First-principles data

| Formula | Symmetry | System | Functional | Remark | Result |
|---|---|---|---|---|---|
| Al3Sc | Pm-3m | L12 structure, under a constant hydrostatic pressure of 8 GPa, in tension along [111], other stresses relaxed, stress and strain counted from the hydrostatic state | RPBE | - | σ_true (tension, ε = 1%) 2.17 GPa; σ_true (tension, ε = 2.5%) 5.13 GPa; σ_true (tension, ε = 5%) 9.35 GPa; σ_true (tension, ε = 7.5%) 12.8 GPa; σ_true (tension, ε = 10%) 15.7 GPa; σ_true (tension, ε = 12.5%) 18.1 GPa |
| molybdenum | #229 | ordered alloy with Be substituting for 1 of 16 Mo atoms, uncharged Mo15Be ordered cell, symmetry Pm-3m, pulled along [100] under uniaxial stress | DFT (r2SCAN) | - | σ_true (tension, ε = 13.8%) 26.5 GPa; σ_true (tension, ε = 15%) 25.5 GPa |
| RhAl | Pm-3m | in tension along [100], other stresses relaxed | DFT (r2SCAN) | - | σ_true (tension, ε = 15%) 17.7 GPa; σ_true (tension, ε = 17.5%) 20.3 GPa; σ_true (tension, ε = 20%) 22.7 GPa; σ_true (tension, ε = 22.5%) 24.9 GPa; σ_true (tension, ε = 25%) 26.6 GPa |
| indium(III) phosphide | #216 | ordered alloy with C substituting for 1 of 8 In atoms, electrically neutral R3m cell of In7CP8, tensile test along [111], fully relaxed apart from the imposed strain | DFT-PBEsol | may be of another magnetic state; the cell distorts with no load, and only one orientation of that was followed | σ_true (tension, ε = 1%) 0.78 GPa; σ_true (tension, ε = 2.5%) 1.87 GPa; σ_true (tension, ε = 5%) 3.63 GPa; σ_true (tension, ε = 7.5%) 5.28 GPa; σ_true (tension, ε = 10%) 6.73 GPa; σ_true (tension, ε = 12.5%) 7.89 GPa |
| Mo3Si | Pm-3n | Cr3Si-type structure, in tension along [110], other stresses relaxed | DFT-PBEsol | - | σ_true (tension, ε = 15%) 29.1 GPa; σ_true (tension, ε = 17.5%) 30.5 GPa |
| monoclinic intermetallic Ni3Sn4 | #12 | Ni3Sn4-type, b < c < a, β = 105°, tensile σ along [100], all other σ_ij = 0 | RPBE | - | σ_true (tension, ε = 1%) 1.17 GPa; σ_true (tension, ε = 2.5%) 2.76 GPa; σ_true (tension, ε = 5%) 5.15 GPa; σ_true (tension, ε = 7.5%) 7.22 GPa; σ_true (tension, ε = 10%) 8.72 GPa; σ_true (tension, ε = 11.2%) 9.07 GPa |
| ZnTe | F-43m | in tension along [111], other stresses relaxed | RPBE | - | σ_true (tension, ε = 12.5%) 5.06 GPa; σ_true (tension, ε = 15%) 4.34 GPa |
| BAs | F-43m | in uniaxial strain normal to (100), lateral lattice held | DFT (r2SCAN) | - | σ_true (tension, ε = 36%) 51.0 GPa; σ_true (tension, ε = 39%) 49.5 GPa |
| WS2 | P63/mmc | 2H polytype, in tension along [10-10], other stresses relaxed | optB88-vdW | - | σ_true (tension, ε = 15%) 21.5 GPa; σ_true (tension, ε = 17.5%) 23.3 GPa; σ_true (tension, ε = 20%) 24.7 GPa; σ_true (tension, ε = 22.5%) 25.8 GPa; σ_true (tension, ε = 25%) 26.5 GPa; σ_true (tension, ε = 27.5%) 26.5 GPa |
| cubic beryllium selenide | #216 | under uniaxial tension along [110], all other stress components relaxed | DFT-PBEsol | - | σ_true (tension, ε = 30%) 15.7 GPa; σ_true (tension, ε = 32.5%) 15.5 GPa |
| InAs | F-43m | under a constant hydrostatic pressure of 4 GPa, in tension along [111], other stresses relaxed, stress and strain counted from the hydrostatic state | DFT-PBEsol | - | σ_true (tension, ε = 15%) 12.9 GPa; σ_true (tension, ε = 17.5%) 14.1 GPa; σ_true (tension, ε = 20%) 14.8 GPa; σ_true (tension, ε = 22.5%) 15.1 GPa; σ_true (tension, ε = 25%) 15.0 GPa; σ_true (tension, ε = 27.5%) 14.8 GPa |
| copper | #225 | ordered alloy with Ni substituting for 1 of 16 Cu atoms, neutral Cu15Ni cell of space group Im-3m, uniaxial tension along [110], other stress components relaxed | RPBE | - | σ_true (tension, ε = 1%) 1.26 GPa; σ_true (tension, ε = 2.5%) 2.71 GPa; σ_true (tension, ε = 5%) 4.22 GPa; σ_true (tension, ε = 6.2%) 4.56 GPa; σ_true (tension, ε = 6.9%) 4.65 GPa; σ_true (tension, ε = 7.5%) 4.75 GPa |
| tetragonal zirconium trialuminide | #139 | D0₂₃ structure, uniaxial tension along [100], all other stresses relaxed | DFT-PBEsol | past the first instability in r2SCAN | σ_true (tension, ε = 12.5%) 18.0 GPa; σ_true (tension, ε = 15%) 19.6 GPa; σ_true (tension, ε = 17.5%) 20.5 GPa; σ_true (tension, ε = 20%) 20.7 GPa; σ_true (tension, ε = 20.6%) 20.6 GPa |
| cubic intermetallic CuPd | #221 | under uniaxial tension along [111], all other stress components relaxed | RPBE | past the first instability in r2SCAN | σ_true (tension, ε = 10%) 12.0 GPa; σ_true (tension, ε = 12.5%) 13.2 GPa; σ_true (tension, ε = 15%) 13.9 GPa; σ_true (tension, ε = 17.5%) 14.3 GPa; σ_true (tension, ε = 20%) 14.4 GPa; σ_true (tension, ε = 22.5%) 14.2 GPa |
| cubic BZO | #221 | cubic perovskite, uniaxial tensile stress along [111], all other stress components zero | DFT-PBEsol | - | σ_true (tension, ε = 1%) 2.15 GPa; σ_true (tension, ε = 2.5%) 5.24 GPa; σ_true (tension, ε = 5%) 10.1 GPa |
| cubic tantalum monocarbide | #225 | under uniaxial tension along [110], all other stress components relaxed | DFT-PBEsol | past the first instability in r2SCAN | σ_true (tension, ε = 10%) 39.5 GPa; σ_true (tension, ε = 12.5%) 45.7 GPa; σ_true (tension, ε = 15%) 50.5 GPa; σ_true (tension, ε = 17.5%) 53.6 GPa; σ_true (tension, ε = 20%) 55.4 GPa; σ_true (tension, ε = 22.5%) 57.3 GPa |
| cubic nickel disilicide | #225 | CaF2-type, under uniaxial tensile stress along [100] | DFT-PBEsol | past the first instability in r2SCAN | σ_true (tension, ε = 40%) 27.6 GPa; σ_true (tension, ε = 42.5%) 28.3 GPa; σ_true (tension, ε = 45%) 29.1 GPa; σ_true (tension, ε = 47.5%) 29.8 GPa; σ_true (tension, ε = 50%) 30.5 GPa; σ_true (tension, ε = 52.5%) 31.2 GPa |
| cubic cadmium sulphide | #216 | under uniaxial tension along [100], all other stress components relaxed | RPBE | - | σ_true (tension, ε = 1%) 0.29 GPa; σ_true (tension, ε = 2.5%) 0.75 GPa; σ_true (tension, ε = 5%) 1.60 GPa; σ_true (tension, ε = 7.5%) 2.55 GPa; σ_true (tension, ε = 10%) 3.59 GPa; σ_true (tension, ε = 12.5%) 4.72 GPa |
| cubic strontium fluoride | #225 | CaF2-type, under uniaxial tensile stress along [100] | DFT (r2SCAN) | past the first instability in r2SCAN | σ_true (tension, ε = 17.5%) 17.5 GPa; σ_true (tension, ε = 20%) 19.9 GPa; σ_true (tension, ε = 22.5%) 22.2 GPa; σ_true (tension, ε = 25%) 24.4 GPa; σ_true (tension, ε = 27.5%) 26.4 GPa; σ_true (tension, ε = 30%) 28.2 GPa |
| cubic vanadium monocarbide | #225 | under uniaxial tension along [100], all other stress components relaxed | DFT (r2SCAN) | past the first instability in r2SCAN | σ_true (tension, ε = 20%) 39.1 GPa; σ_true (tension, ε = 22.5%) 38.0 GPa |
| cubic cobalt aluminide | #221 | [100] tensile test at a constant confining pressure of 4 GPa, other stresses relaxed, stress and strain measured from the hydrostatically compressed state | DFT (r2SCAN) | run without spin, though a magnetic state lies lower at the highest stress | σ_true (tension, ε = 15%) 21.0 GPa; σ_true (tension, ε = 17.5%) 21.8 GPa; σ_true (tension, ε = 20%) 22.4 GPa; σ_true (tension, ε = 22.5%) 23.4 GPa; σ_true (tension, ε = 25%) 24.8 GPa |
| cubic vanadium mononitride | #225 | under uniaxial tension along [100], all other stress components relaxed | DFT-PBEsol | in r2SCAN the structure is unstable, or nearly so, even before it's strained | σ_true (tension, ε = 1%) 5.78 GPa; σ_true (tension, ε = 2.5%) 13.3 GPa; σ_true (tension, ε = 5%) 22.7 GPa; σ_true (tension, ε = 7.5%) 28.8 GPa; σ_true (tension, ε = 10%) 32.3 GPa; σ_true (tension, ε = 12.5%) 34.1 GPa |
| cubic hafnium monocarbide | #225 | under uniaxial tension along [100], all other stress components relaxed | DFT (r2SCAN) | past the first instability in r2SCAN | σ_true (tension, ε = 10%) 28.7 GPa; σ_true (tension, ε = 12.5%) 31.4 GPa; σ_true (tension, ε = 15%) 33.1 GPa; σ_true (tension, ε = 17.5%) 34.0 GPa; σ_true (tension, ε = 20%) 34.2 GPa; σ_true (tension, ε = 22.5%) 34.1 GPa |
| PtAl2 | Fm-3m | fluorite-type structure, in tension along [211], other stresses relaxed | DFT (r2SCAN) | past the first instability in r2SCAN | σ_true (tension, ε = 7.5%) 7.67 GPa; σ_true (tension, ε = 8.1%) 7.94 GPa; σ_true (tension, ε = 8.8%) 7.82 GPa; σ_true (tension, ε = 10%) 4.75 GPa |
| hexagonal tungsten carbide | #187 | WC structure, uniaxial tensile stress along [0001] superimposed on a constant 8 GPa hydrostatic pressure, stress and strain measured from the pressurized state | RPBE | past the first instability in r2SCAN | σ_true (tension, ε = 30%) 108.1 GPa; σ_true (tension, ε = 32.5%) 106.7 GPa; σ_true (tension, ε = 35%) 104.2 GPa |
| cubic zirconium mononitride | #225 | strained along the (100) plane normal, no lateral cell relaxation | RPBE | past the first instability in r2SCAN | σ_true (tension, ε = 12%) 28.1 GPa; σ_true (tension, ε = 13.1%) 28.2 GPa; σ_true (tension, ε = 15%) 27.8 GPa; σ_true (tension, ε = 18%) 26.6 GPa |
| tetragonal tantalum trialuminide | #139 | D022 lattice held at a constant hydrostatic pressure of 8 GPa and strained in tension along [100], other stresses relaxed, stress and strain counted from the state at pressure | DFT (r2SCAN) | past the first instability in r2SCAN | σ_true (tension, ε = 17.5%) -1.44 GPa |
| cubic niobium mononitride | #225 | [100] tensile test under a steady hydrostatic tensile preload of 2 GPa, otherwise free to deform, stress and strain zeroed after preloading | DFT (r2SCAN) | in r2SCAN the structure is unstable, or nearly so, even before it's strained | σ_true (tension, ε = 1%) 5.85 GPa; σ_true (tension, ε = 2.5%) 12.9 GPa; σ_true (tension, ε = 5%) 21.3 GPa; σ_true (tension, ε = 7.5%) 25.7 GPa; σ_true (tension, ε = 10%) 28.3 GPa; σ_true (tension, ε = 12.5%) 28.8 GPa |
| cubic iron monoaluminide | #221 | under uniaxial tension along [111], all other stress components relaxed | DFT-PBEsol | - | σ_true (tension, ε = 15%) 28.5 GPa |
| orthorhombic disilicon dinitride oxide | #36 | sinoite structure, axes c < b < a, uniaxial tension along [001], other stresses relaxed | DFT (r2SCAN) | - | σ_true (tension, ε = 15%) 43.4 GPa; σ_true (tension, ε = 17.5%) 47.3 GPa; σ_true (tension, ε = 20%) 48.8 GPa; σ_true (tension, ε = 22.5%) 47.9 GPa; σ_true (tension, ε = 25%) 44.3 GPa |
| cubic zirconium monocarbide | #225 | under uniaxial tension along [111], all other stress components relaxed | DFT-PBEsol | past the first instability in r2SCAN | σ_true (tension, ε = 17.5%) 57.4 GPa; σ_true (tension, ε = 20%) 62.7 GPa; σ_true (tension, ε = 22.5%) 67.2 GPa; σ_true (tension, ε = 25%) 71.0 GPa; σ_true (tension, ε = 27.5%) 74.0 GPa; σ_true (tension, ε = 30%) 76.2 GPa |
| Ru | P63/mmc | ordered alloy with V on 1 of 16 Ru sites, neutral Ru15V cell of symmetry P-6m2, in tension along [0001], other stresses relaxed | RPBE | - | σ_true (tension, ε = 1%) 4.98 GPa; σ_true (tension, ε = 2.5%) 11.9 GPa; σ_true (tension, ε = 5%) 22.1 GPa; σ_true (tension, ε = 7.5%) 30.5 GPa; σ_true (tension, ε = 8.8%) 33.9 GPa; σ_true (tension, ε = 10%) 36.7 GPa |